First-principles data

## Nb7Ge (space group Pmna)
r2SCAN meta-GGA results
E_f: -0.19 eV atom⁻¹

## ZrSi2N4 (space group Cc)
r2SCAN meta-GGA results
E_f: -1.36 eV atom⁻¹

## Ba4CuO4 (barium copper oxide) (space group Cm)
r2SCAN meta-GGA results
E_f: -2.30 eV atom⁻¹

## LaScCo2C2 (lanthanum scandium cobalt carbide) (space group P21)
DFT (PBEsol) results
E_f: -0.30 eV atom⁻¹